DFT results

1. Ag2Al2STe2Se (space group C2): HSE06 maximum zone-centre phonon frequency ω_max of the modelled cell 404.4 cm⁻¹, ΔH_mix relative to Ag2Al2STe3 (C2) and Ag2Al2SSe3 (C2) 9.958 meV atom⁻¹
2. trigonal Ta2TiCo9 (space group P-3m1): PBEsol+SOC (remark: doubtful: it includes the strain energy of another functional's geometry) ΔH_mix relative to TiCo3 (Pm-3m) and TaCo3 (Pm-3m) -6.024 meV atom⁻¹
3. tetragonal MgIn2ZrN4 (space group I-42m): HSE06 calculated direct band gap 3.013 eV
4. monoclinic In2Ti2O7 (space group C2/m), -3% biaxial strain in the (001) plane, other dimensions held: r²SCAN energy difference ΔE with respect to the unstrained lattice 27.47 meV atom⁻¹, average in-plane stress (tensile positive) -11.33 GPa
5. BaCdS2 (space group R-3m): PBEsol C44 -0.93 GPa
6. monoclinic Mg2Bi2S4IBr (space group Cm): HSE06 calculated bandgap energy 2.9 eV
7. rhombohedral PdAg2Sn4 (space group R-3m): LDA volume per atom 22 Å3/atom
8. orthorhombic Ti2ZrC3 (space group Immm), on the lattice of Ti2VC3: r²SCAN λ_ep 0.168, electronic mean free path at T = 300 K 32.62 nm